Mg<sub>2</sub>ZnSi(0 1 0) (Amm2) (film thickness 7.8 Å) was studied in WC (remark: doubtful: it includes the strain energy of another functional's geometry), where its specific surface energy equals 1.1 J m-2. Si substituting for P (site 4 of 4) in B3P2Sb (P3m1) (1 in 16) was studied in r²SCAN, where its a-axis lattice constant equals 3.381 Å, its length of lattice vector c equals 16.69 Å, its mean dopant-site bond length (CN = 4) equals 2.052 Å and its change in average atomic volume equals 0.048 %. Within HSE06, W<sub>5</sub>Mo<sub>3</sub>(1 1 0) (P4/mmm) (film thickness 11.1 Å) (remark: doubtful: it includes the strain energy of another functional's geometry) is found to have a specific surface energy of 3.6 J m-2. LaPdGeP(1 0 0) (P4/nmm) (film thickness 10.4 Å) was studied in r2SCAN+SOC, where its density of states N(E) averaged over approximately E<sub>F</sub> ± 0.2 eV equals 0.567 states/eV per atom. LiSn7Se8 (Fmmm) (close pair) was studied in LDA (remark: doubtful: it includes the strain energy of another functional's geometry), where its pair binding energy (negative = bound) equals 0.289 eV. Within HSE06, LiBa<sub>2</sub>AgP<sub>2</sub> (P-6m2) is found to have a calculated largest energy gap near the Fermi level of 1.134 eV and a calculated gap between the highest occupied and lowest unoccupied levels of 1.134 eV. Within HSE06, silver substituting for vanadium in C15 Laves phase TaV<sub>2</sub> (substitution level 1/16) (remark: doubtful: it includes the strain energy of another functional's geometry) is found to have a substitution energy of 0.7 eV. Ba<sub>2</sub>AuGa<sub>3</sub>Ge<sub>4</sub> (P-4m2) was studied in HSE06, where its density of states N(E) averaged over approximately E<sub>F</sub> ± 0.4 eV equals 0.275 states/eV per atom. A neutral niobium vacancy defect in Ba<sub>2</sub>FeNbO<sub>6</sub> (Fm-3m) (40-site supercell) was studied in LDA (remark: not the ground state; doubtful: the moment doesn't fit the electron count, so bands are partly filled on this k-mesh), where its M<sub>tot</sub> per cell equals 14.29 μB and its maximum local spin moment equals 3.128 μB. Within HSE06, a neutral strontium interstitial in Sr<sub>2</sub>Pd<sub>4</sub>SnSb<sub>3</sub> (P-4m2) (30-atom simulation cell, with respect to the elemental phases) (remark: doubtful: it includes the strain energy of another functional's geometry) is found to have a ΔE<sub>f</sub> of 2.2 eV. Mg2MoWN4 (C2/m) was studied in SevenNet-0 (machine-learned potential), where its arithmetic mean of the Voigt and Reuss shear moduli equals 74.51 GPa, its Young's modulus E in the Hill approximation equals 204.2 GPa, its maximum phonon frequency at Γ (simulation cell) equals 763.9 1/cm, its ΔH<sub>mix</sub> relative to MgMoN<sub>2</sub> (P63/mmc) and MgWN<sub>2</sub> (P63/mmc) equals -0.639 meV/atom, its polycrystalline Poisson's ratio ν (Hill average) equals 0.370 and its isotropic aggregate V<sub>P</sub> equals 6.686 km/s. KLiZnTe<sub>2</sub> (I-4m2) was studied in DD-RSH-CAM, where its calculated largest energy gap near the Fermi level equals 2.853 eV and its calculated gap between the highest occupied and lowest unoccupied levels equals 2.853 eV. Neutral copper on the tin site (site 1 of 2) in Ag<sub>2</sub>Cu<sub>3</sub>NiSn<sub>2</sub> (Pmm2) (32-site supercell) was studied in r²SCAN, where its density of states N(E) averaged over approximately E<sub>F</sub> ± 0.4 eV equals 0.372 states/eV per atom. Neutral helium in an interstitial position in PdAg<sub>2</sub>GaF<sub>6</sub> (P-1) (30-site supercell) was studied in PBEsol (remark: doubtful: the average over energy may be far from the value at the Fermi level itself, and can even change the other way), where its density of states N(E) averaged over approximately E<sub>F</sub> ± 0.4 eV equals 0.278 states/eV per atom. Within r²SCAN, In<sub>2</sub>SbSe (P4/mmm) is found to have a formation energy from the elements of -0.4 eV/atom. A neutral cesium vacancy defect in CsKO<sub>2</sub> (C2/c) (32-site supercell) was studied in r²SCAN (remark: doubtful: the cell's symmetry or starting geometry may have kept it from a lower structure), where its average nearest-neighbor outward relaxation at the defect site equals 0.037 Å and its maximum atomic displacement in the host lattice equals 0.579 Å.